{"compound": "Au3Hf", "space_group": "No. 59", "system": "r²SCAN geometry, a < c < b setting", "method": "r²SCAN + Boltzmann transport with a constant mean free path", "remark": "this method missed its lab check; a component's sign depends on the scattering that is assumed; the bands' parts of the mean Hall coefficient nearly cancel, so unequal scattering could change even its sign; so anisotropic that a polycrystal's value can lie far from the mean", "ordinary weak-field Hall coefficient at 295 K (negative if electron-like) (field along a) [×10⁻¹⁰ m³/C]": -0.947, "ordinary weak-field Hall coefficient at 295 K (negative if electron-like) (field along b) [×10⁻¹⁰ m³/C]": 0.015, "ordinary weak-field Hall coefficient at 295 K (negative if electron-like) (field along c) [×10⁻¹⁰ m³/C]": 0.511, "ordinary weak-field Hall coefficient at 295 K (negative if electron-like) (averaged over directions) [×10⁻¹⁰ m³/C]": -0.140}
{"compound": "gas-phase electron-impact dissociative ionization FeOBr + e⁻ → Br⁺ + FeO + 2e⁻", "method": "B2GP-PLYP-D3(BJ)//ωB97X-D3(BJ)", "remark": "not checked against measurements", "thermochemical threshold energy at 0 K [eV]": 15.78}
{"compound": "Sb_Cu substitutional defect at the Σ5(310)[001] STGB in fcc Cu", "system": "one Sb atom per 0.20 nm² of GB area, tension normal to the GB at 0 K, lateral lattice parameters fixed, 40-site bicrystal, minimum width 3.6 Å, GB spacing 12 Å", "method": "GGA-PBEsol", "remark": "not checked against measurements", "change in the ideal tensile strength from the clean boundary's [%]": -21.1}
{"compound": "a-GaZnO (Ga:Zn = 1:2)", "system": "Ga atom (neighbours O at 1.83, 1.86 and 1.90 Å; nearest metal Zn at 2.94 Å; 1.75 Å from the defect) with the most spin in its sphere at an O vacancy (charge +1; the missing O was bonded to 1 Ga and 3 Zn; nearest metals Ga at 1.7 Å, Zn at 1.8 Å, Zn at 2.6 Å, Zn at 2.6 Å and Zn at 3.5 Å)", "method": "r²SCAN", "remark": "not checked against measurements; a learned potential made the glass; this method's Ga and In couplings were 30 to 70% too small in two measured radicals; the isotropic part lacks core polarization; this form is never the stable one in HSE06", "isotropic ⁶⁹Ga hyperfine coupling [MHz]": 1770, "principal ⁶⁹Ga hyperfine value (smallest in size) [MHz]": 1701, "principal ⁶⁹Ga hyperfine value (middle in size) [MHz]": 1702, "principal ⁶⁹Ga hyperfine value (largest in size) [MHz]": 1906}
{"compound": "amorphous InGaZnO4 (cooled at 270 K/ps)", "system": "O atom (bonded to 2 In, 1 Ga and 1 Zn at 1.89 to 2.35 Å), defect-free, quenched sample 3", "method": "LAK on r²SCAN geometries", "remark": "such values missed their lab check; a learned potential made the glass; the sign means little, as η is near 1", "quadrupole coupling C_Q of ¹⁷O [MHz]": 2.93}
{"compound": "a C dangling bond (backed by three Si) near the interface of SiO2 on the polar faces of 4H-SiC", "system": "0.8 Å into the 4H-SiC from interface 2, the C face, (000-1), of 4H-SiC against SiO2, total charge 0, reaction: C-H + H2O → C-OH + H2", "method": "HSE", "remark": "one path at one site in one model; an end point may not be fully relaxed; more than one step, with one saddle converged; the path dips below its end; not checked against measurements", "reverse barrier [eV]": 1.99}
{"compound": "gaseous Ir(O)H⁺", "system": "quartet, cation of: hydridooxoiridium", "method": "ωB97X-D3(BJ)", "Ir-O distance [Å]": 1.699, "Ir-H distance [Å]": 1.550, "H-Ir-O angle [degrees]": 94}
{"compound": "clean AlAs(110) surface", "system": "reaction Al(CH3)3(g) → Al(CH3)2* + CH3* (dissociative adsorption; Al(CH3)2 goes to the As atom and CH3 to the Al atom) at two bonded surface atoms (bare Al and bare As), in-plane supercell area 1.36 nm²", "method": "RPBE//r²SCAN+rVV10", "remark": "not checked against measurements", "adsorption energy before reaction (negative if bound) [eV]": -0.31, "reaction energy (from the separated reactants to the product) [eV]": -0.36}
{"compound": "bare Mo(110)", "system": "ethanethiol adsorbed, 1.12 nm² cell, gas at 10 Pa", "method": "transition-state theory on r²SCAN+rVV10", "log10 of the equilibrium fractional coverage by the intact molecule, ignoring reactions (250 °C)": 0.0}
{"compound": "Mo(NH3)Br2* → Mo(NH2)Br2* + H* on the Mo/N-terminated β-Mo2N(001) surface", "method": "harmonic transition-state theory on r²SCAN+rVV10//rev-vdW-DF2", "remark": "the same calculation in rev-vdW-DF2 missed its lab check on barriers; the barrier may be too low, as DFT didn't follow the whole path", "log10 of the forward rate constant in s⁻¹ (200 °C)": 2.0, "log10 of the forward rate constant in s⁻¹ (300 °C)": 3.9, "log10 of the forward rate constant in s⁻¹ (400 °C)": 5.2, "log10 of the backward rate constant in s⁻¹ (300 °C, per site at unit coverages)": 0.1}
{"compound": "PH3 adsorbed on bare β-Si3N4(0001)", "system": "coverage 0.67 per nm², intact", "method": "rev-vdW-DF2//r²SCAN+rVV10", "remark": "not checked against measurements; the surface is metastable, as it has a lower form; at best metastable, as a reacted form is lower in r2SCAN+rVV10", "adsorption energy (negative if bound) [eV]": -1.71}
{"compound": "all-amorphous Y2O3-on-SiO2 stack", "system": "O atom (bonded to 1 Si at 1.62 Å and 2 Y at 2.24 to 2.64 Å; 1.0 Å into the amorphous Y2O3 from the interface) in a stack", "method": "HSE", "remark": "one small model of the interface", "intrinsic-atomic-orbital (IAO) charge of O (ground state) [e]": -0.90}